Simulation summary

BaSr2Cl6 (Immm) / r²SCAN+rVV10 / net magnetization 0.0 μB/atom